When rhombohedral In₄AlAs₅ [R3m, No. 160] is calculated with PET-OMAD-S+D3(BJ) (machine-learned potential), the volume is 26.3 Å³/atom.
We ran optB88-vdW on cubic CdZnAl₄O₈ [F4̄3m, No. 216] and found that its volume is 10.4 Å³/atom.
We ran PBE on monoclinic HfZr₂O₆ [C2, No. 5] (-2.4% uniaxial strain along [100]) and found that its mean electron effective mass is 0.64 m_e.
We ran MACE-MPA-0 (machine-learned potential) on trigonal PbZn₅S₃Se₃ [P3m1, No. 156] and found that its elastic constant C11 is 76.14 GPa, its elastic constant C12 is 48.06 GPa, its elastic constant C13 is 29.74 GPa, its elastic constant C33 is 103.2 GPa and its elastic constant C44 is -32.46 GPa.